Simulation summary

Br<sub>2</sub>CdFK in P2<sub>1</sub>/m, no. 11
functional: hybrid DFT (HSE06)
theoretical energy gap: 4.47 eV

STe<sub>2</sub>Zn<sub>3</sub> in Imm2, no. 44, (010) facet, 12.4 Å thick film
functional: BEEF-vdW
remark: doubtful: it includes the strain energy of another functional's geometry
surface energy per unit area: 0.26 J m⁻²